Calculated properties

compound & space group & case & functional & remark & result & measured \\
\hline
ScPb$_2$NbO$_6$ & Pmm2 & - & PBEsol & - & lowest optical phonon frequency at Γ (imaginary shown as negative) -105.5 1/cm & - \\
PtNi$_5$Si$_3$ & Amm2 & - & PET-OMat-S (machine-learned potential) & doubtful: it relaxed to a cell whose proportions differ from the given one's by over 8% & lowest optical phonon frequency at Γ (imaginary shown as negative) 109.2 1/cm & - \\
InCu3O2 & R-3m & - & CHGNet 0.3.0 (machine-learned potential) & - & lowest optical phonon frequency at Γ (imaginary shown as negative) 62.53 1/cm & - \\
Ti$_2$CoAuP$_2$ & Pmn2$_1$ & - & PET-OMat-S (machine-learned potential) & - & lowest optical phonon frequency at Γ (imaginary shown as negative) 64.74 1/cm & - \\
CdZnSeTe & R3m & -1.2% biaxial strain in the (10-10) plane & MACE-MPA-0 (machine-learned potential) & - & lowest optical phonon frequency at Γ (imaginary shown as negative) 33.29 1/cm & - \\
TiInO3 & R3c & - & SevenNet-l3i5 (machine-learned potential) & - & lowest optical phonon frequency at Γ (imaginary shown as negative) -142.7 1/cm & - \\
cubic lithium sulfide & - & -2% biaxial strain in the (001) plane & PBEsol & - & lowest optical phonon frequency at Γ (imaginary shown as negative) 351.8 1/cm; mean high-frequency relative permittivity 3.991; orientationally averaged refractive index in the long-wavelength limit 1.998; Δn (n$_e$ − n$_o$) 0.006 & - \\
brookite (titanium dioxide) & - & +3% biaxial strain in the (100) plane & r²SCAN & - & lowest optical phonon frequency at Γ (imaginary shown as negative) 93.13 1/cm & - \\
Ge2SeTe & R-3m & - & PBE & - & lowest optical phonon frequency at Γ (imaginary shown as negative) -106.8 1/cm & - \\
gamma-MoC & P-6m2 & +0.5% uniaxial strain along [0001] & PBE & - & lowest optical phonon frequency at Γ (imaginary shown as negative) 506.0 1/cm & - \\
In6PAs5 & P3m1 & - & PBEsol & - & lowest optical phonon frequency at Γ (imaginary shown as negative) 26.16 1/cm & - \\
BaMgAs & I4/mmm & - & PBEsol & doubtful: it relaxed to a cell whose proportions differ from the given one's by over 8% & lowest optical phonon frequency at Γ (imaginary shown as negative) -98.30 1/cm & - \\
W$_3$GaC & Pm$\bar{3}$m & - & SevenNet-l3i5 (machine-learned potential) & - & lowest optical phonon frequency at Γ (imaginary shown as negative) -55.94 1/cm & - \\
MoAl$_2$ & I4/mmm & - & PBE & - & lowest optical phonon frequency at Γ (imaginary shown as negative) 239.3 1/cm & - \\
2H-SiGe & - & -2.25% uniaxial strain along [1-100] & LDA & - & lowest optical phonon frequency at Γ (imaginary shown as negative) 71.00 1/cm & - \\
SnGe$_3$ & Cmcm & - & GFN1-xTB (tight binding) & - & lowest optical phonon frequency at Γ (imaginary shown as negative) 38.10 1/cm & - \\
CdBe$_4$STe$_4$ & Imm2 & - & MACE-MPA-0+D3(BJ) (machine-learned potential) & - & lowest optical phonon frequency at Γ (imaginary shown as negative) 55.54 1/cm & - \\
Al4TeSeS2 & P3m1 & - & PBE+D3(BJ) & - & lowest optical phonon frequency at Γ (imaginary shown as negative) 25.35 1/cm & - \\
NbMoN$_2$ & P$\bar{3}$m1 & - & PET-OMat-S (machine-learned potential) & - & lowest optical phonon frequency at Γ (imaginary shown as negative) 162.1 1/cm & - \\
CdMg$_2$N$_2$ & P$\bar{3}$m1 & - & PET-OMat-S (machine-learned potential) & - & lowest optical phonon frequency at Γ (imaginary shown as negative) 101.5 1/cm & - \\
Ga$_3$InP$_3$Sb & Pmm2 & - & LDA & - & lowest optical phonon frequency at Γ (imaginary shown as negative) 38.69 1/cm & - \\
alpha-quartz GeO2 & P3221 & - & PET-OMAD-S+D3(BJ) (machine-learned potential) & - & lowest optical phonon frequency at Γ (imaginary shown as negative) 117.7 1/cm & - \\
HgZnS$_2$ & P3m1 & - & LDA & - & lowest optical phonon frequency at Γ (imaginary shown as negative) 38.15 1/cm & - \\
Pb$_2$TiMnO$_6$ & P4/mmm & - & PET-OMat-S (machine-learned potential) & - & lowest optical phonon frequency at Γ (imaginary shown as negative) -157.2 1/cm & - \\
CuAu-ordered Ga$_2$AsSb & P$\bar{4}$m2 & +2.4% biaxial strain in the (001) plane & LDA & - & lowest optical phonon frequency at Γ (imaginary shown as negative) 61.08 1/cm & - \\
rhombohedral barium titanate & - & -1.5% uniaxial strain along [0001] & PBE & - & lowest optical phonon frequency at Γ (imaginary shown as negative) 157.5 1/cm; mean high-frequency relative permittivity 5.651; orientationally averaged refractive index in the long-wavelength limit 2.377; Δn (n$_e$ − n$_o$) -0.140 & unstrained BaTiO3 (P4mm): electronic permittivity 5.76 (approximate, square of visible refractive index 2.4), refractive index 2.4 (average index); unstrained BaTiO3 (tetragonal, P4mm): size of the birefringence 0.072 (single crystal, at 546.1 nm) \\
Hf$_2$SSe$_3$ & C2 & - & MACE-MPA-0 (machine-learned potential) & - & lowest optical phonon frequency at Γ (imaginary shown as negative) 32.47 1/cm & - \\
GeSi$_7$ & P$\bar{4}$m2 & -3% biaxial strain in the (001) plane & GFN1-xTB (tight binding) & - & lowest optical phonon frequency at Γ (imaginary shown as negative) 84.31 1/cm & - \\
Al2O3 & R-3 & +2% uniaxial strain along [0001], other dimensions held & PBEsol & - & lowest optical phonon frequency at Γ (imaginary shown as negative) 270.4 1/cm; mean high-frequency relative permittivity 3.162; orientationally averaged refractive index in the long-wavelength limit 1.778 & unstrained Al2O3 (phase not stated): electronic permittivity 3.1 (square of refractive index), refractive index 1.76 (at 760 nm) \\
Bi$_2$FeAlO$_6$ & P4/mmm & - & MACE-MPA-0 (machine-learned potential) & - & lowest optical phonon frequency at Γ (imaginary shown as negative) -198.2 1/cm & - \\
NiCuAl$_3$ & P$\bar{3}$m1 & - & EAM (force field) & - & lowest optical phonon frequency at Γ (imaginary shown as negative) 47.73 1/cm & - \\
rhombohedral GaLaO3 & R-3c & - & PET-MAD-S 1.6+D3(BJ) (machine-learned potential) & - & lowest optical phonon frequency at Γ (imaginary shown as negative) -36.31 1/cm & - \\